At the r2SCAN+rVV10 level, Ga(010) on RhSi(001) (FeSi structure) shows an ideal work of separation of 2.01 J m-2, an effective work of adhesion min(W_sep, 2γ_metal) of 2.01 J m-2 and an equilibrium interface separation d_eq of 1.83 Å.
At the r2SCAN+rVV10 level, an orthorhombic Te₂SO₇(010)/tetragonal BaTe₂(100) junction shows an ideal work of separation of 0.33 J m-2, a d_min (film–substrate) of 2.68 Å and an interface dipole barrier of 2.37 eV.
At the r2SCAN+rVV10 level, a tetragonal CdZnTe₂(100) [zincblende (110)]/rhombohedral InSe(0001) junction shows an ideal work of separation of 0.17 J m-2, a d_min (film–substrate) of 3.59 Å and an interface dipole barrier of 0.00 eV.
At the r2SCAN+rVV10 level, a cubic TiC(100)/tetragonal MgSiAs₂(101) junction (remark: this method failed a lab check: work of separation) shows an ideal work of separation of 0.88 J m-2.
At the r2SCAN+rVV10 level, a tetragonal Ti₅Si₄(001)/half-Heusler HoAuSn(100) junction (remark: this method failed a lab check: work of separation) shows an ideal work of separation of 2.88 J m-2.
According to r2SCAN+rVV10, a monoclinic Bi₂In₄S₉(001)/rhombohedral KLaO₂(101̄4) junction has an ideal work of separation of 0.73 J m-2, a d_min (film–substrate) of 2.25 Å and an interface dipole barrier of 1.93 eV.
According to r2SCAN+rVV10, a trigonal NiTe₂(0001)/triclinic HfZrO₄(101) [baddeleyite (-101)] junction (remark: this method failed a lab check: work of separation) has an ideal work of separation of 0.51 J m-2.
At the r2SCAN+rVV10 level, Pt(111) on LaOBr(001) (matlockite structure) (remark: this method failed a lab check: a work of adhesion's change between two substrates) shows an ideal work of separation of 0.53 J m-2, an effective work of adhesion min(W_sep, 2γ_metal) of 0.53 J m-2 and a contact angle (CA) of 138 degrees.
At the r2SCAN+rVV10 level, a tetragonal AgAlSe₂(101)/tetragonal CuInSe₂(101) junction, fit 4 shows a work of separation W_sep of 0.58 J m-2, a closest approach of atoms across the junction of 2.38 Å and an interface dipole potential step of 0.19 eV.
At the r2SCAN+rVV10 level, a fluorite-type HgF₂(100)/pyrite-type PtAs₂(100) junction shows an ideal work of separation of 1.75 J m-2, a d_min (film–substrate) of 1.79 Å and an interface dipole barrier of 1.91 eV.
According to r2SCAN+rVV10, a tetragonal ZnSnAs₂(101)/tetragonal Ba₂ZnN₂(110) junction has an ideal work of separation of 0.91 J m-2, a d_min (film–substrate) of 1.91 Å and an interface dipole barrier of 2.26 eV.
According to r2SCAN+rVV10, a tetragonal CdZnTe₂(100) [zincblende (110)]/cubic CdSe(110) junction has a work of separation W_sep of 0.90 J m-2, a closest approach of atoms across the junction of 2.62 Å and an interface dipole potential step of -0.16 eV.
According to r2SCAN+rVV10, Ag(001) on Zr-ended CaZrO3(010) (orthorhombic perovskite structure) (remark: this method failed a lab check: a work of adhesion's change between two substrates) has an ideal work of separation of 0.90 J m-2, an effective work of adhesion min(W_sep, 2γ_metal) of 0.90 J m-2 and a contact angle (CA) of 108 degrees.
At the r2SCAN+rVV10 level, a trigonal Te(101̄0)/hexagonal InN(101̄0) junction shows an ideal work of separation of 0.95 J m-2, a d_min (film–substrate) of 2.16 Å and an interface dipole barrier of 0.11 eV.
At the r2SCAN+rVV10 level, an orthorhombic BaNb₂O₆(001)/rhombohedral CaUO₄(011̄2) junction shows an ideal work of separation of 1.72 J m-2 and a d_min (film–substrate) of 2.03 Å.
At the r2SCAN+rVV10 level, a hexagonal HfB₂(0001)/trigonal CaCd₂Sb₂(0001) junction (remark: this method failed a lab check: work of separation) shows an ideal work of separation of 2.36 J m-2.
According to r2SCAN+rVV10, Pm-3m CsCl(100) on I4mm Pb2ZrTiO6(110) [perovskite (100)] has an ideal work of separation of 0.56 J m-2, a d_min (film–substrate) of 2.62 Å and an interface dipole barrier of 0.01 eV.
At the r2SCAN+rVV10 level, Ta(110) deposited on YTaO₄(1̄11) (M′-fergusonite structure) (remark: this method failed a lab check: a work of adhesion's change between two substrates) shows an ideal work of separation of 1.91 J m-2, an effective work of adhesion min(W_sep, 2γ_metal) of 1.91 J m-2 and a contact angle (CA) of 109 degrees.
According to r2SCAN+rVV10, Sn(100) deposited on LiYF₄(101) (scheelite structure) (remark: this method failed a lab check: a work of adhesion's change between two substrates) has an ideal work of separation of 0.29 J m-2, an effective work of adhesion min(W_sep, 2γ_metal) of 0.29 J m-2 and a contact angle (CA) of 120 degrees.
At the r2SCAN+rVV10 level, P6/mmm LaGa2(0001) on Fm-3m HfB12(100) shows an ideal work of separation of 3.05 J m-2, a d_min (film–substrate) of 2.47 Å and a contact potential difference of -1.30 eV.
According to r2SCAN+rVV10, P63/mmc Zr(0001) on P-3m1 Zr5Te6(10-11) has an ideal work of separation of 1.91 J m-2, a d_min (film–substrate) of 2.73 Å and a contact potential difference of 0.31 eV.
According to r2SCAN+rVV10, an orthorhombic Sr₂Sn(001)/double perovskite Ca₃WO₆(001) junction has an ideal work of separation of 0.97 J m-2, a d_min (film–substrate) of 2.44 Å and an interface dipole barrier of -0.01 eV.
At the r2SCAN+rVV10 level, Pm-3m AuZn(111) on P-3m1 Ni2In3(0001) shows an ideal work of separation of 2.61 J m-2, a d_min (film–substrate) of 2.61 Å and a contact potential difference of 0.23 eV.
According to r2SCAN+rVV10, a bcc Ta(100)/tetragonal ZrSiSe(001) junction has an ideal work of separation of 2.00 J m-2, a d_min (film–substrate) of 2.54 Å and a contact potential difference of -0.82 eV.
At the r2SCAN+rVV10 level, a monoclinic Pt₃Si(101̄)/tetragonal CuGaSe₂(110) junction (remark: this method failed a lab check: work of separation) shows an ideal work of separation of 1.37 J m-2.
According to r2SCAN+rVV10, a tetragonal CuMnAs(001)/rhombohedral BaTiF₆(101̄0) junction (remark: this method failed a lab check: work of separation) has an ideal work of separation of 0.36 J m-2.
At the r2SCAN+rVV10 level, a hexagonal Ti₂AlC(0001)/cubic HfN(100) junction shows an ideal work of separation of 2.64 J m-2, a d_min (film–substrate) of 2.64 Å and a contact potential difference of 2.54 eV.
According to r2SCAN+rVV10, Mg(0001) on ZrSi(210) (FeB structure) has an ideal work of separation of 1.92 J m-2, an effective work of adhesion min(W_sep, 2γ_metal) of 1.33 J m-2, a contact angle (CA) of 0 degrees and an equilibrium interface separation d_eq of 2.10 Å.
According to r2SCAN+rVV10, a γ-Sr₂GeSe₄(100)/tetragonal Cu₂CdSiTe₄(110) junction has an ideal work of separation of 0.56 J m-2, a d_min (film–substrate) of 2.31 Å and an interface dipole barrier of -0.79 eV.
According to r2SCAN+rVV10, an orthorhombic BaCO₃(101)/tetragonal Ba₂HfS₄(001) junction has an ideal work of separation of 0.47 J m-2, a d_min (film–substrate) of 2.72 Å and an interface dipole barrier of -0.68 eV.
At the r2SCAN+rVV10 level, La(001) deposited on Ta₂O₅(100) (B-type pentoxide structure) (remark: this method failed its lab check) shows an ideal work of separation of 2.28 J m-2, an effective work of adhesion min(W_sep, 2γ_metal) of 1.68 J m-2 and a contact angle (CA) of 0 degrees.
At the r2SCAN+rVV10 level, a fcc Ni(111)/cubic TiN(100) junction shows an ideal work of separation of 2.56 J m-2, a d_min (film–substrate) of 2.00 Å and a contact potential difference of 2.05 eV.